Calculated properties

A substitutional Co impurity at the Mg site (Co_Mg) in Mg1 O8 Zn7 [Cm, No. 8] (at the allowed chemical potentials that minimize its formation energy) was studied in r2SCAN with HSE06 band edges, where its energy of formation for net charge +2 with the electron chemical potential at the VBM equals -1.72 eV, its energy of formation for net charge +1 with the electron chemical potential at the VBM equals -1.38 eV and its energy of formation for net charge 0 with the electron chemical potential at the VBM equals 0.14 eV.

A random alloy of LaCu0.125Ga0.875O3 [R-3c] was studied in r2SCAN, where its mean abs. μ_spin in Cu spheres equals 0.95 μ_B.

The Mg self-interstitial (Mgᵢ) in Mg1 O2 Zn1 [P3m1, No. 156] (at the allowed chemical potentials that minimize its formation energy) was studied in r2SCAN with HSE06 band edges (remark: further charges may be stable), where its defect formation energy E^f for a mid-gap Fermi level equals 1.88 eV.

Within r2SCAN, the (100) surface of MoGa4 [Im-3m] (ending in half a plane of Mo over 4 Ga) is found to have a surface energy per unit area of 1.7 J/m².

The (La_Ta + Ta_La) defect complex in La1 O9 Ta3 [P2₁/m, No. 11] (charge: 0) was studied in r2SCAN, where its formation energy of a close antisite pair equals 5.00 eV.

P on S's site in r-BS [R-3m] was studied in DD-RSH-CAM, where its acceptor ionization energy (0/−1) equals 1.06 eV and its Ec − ε(0/−1) equals 2.27 eV.

A Ba monovacancy (V_Ba) in Ba3 Cs2 Cu2 S10 Sb2 [C2/m, No. 12] (site at 0 0 0, multiplicity 2, Wyckoff letter a) was studied in HSE06, where its ε(−2/−3) − Ev equals 2.19 eV and its Ec − ε(−2/−3) equals 0.23 eV.

Within r2SCAN, the (101̄0) surface of Al1 Fe3 Sc2 [P6₃/mmc, No. 194] (top layer Sc₂Fe, then 2 Fe) is found to have an electron work function of 3.6 eV.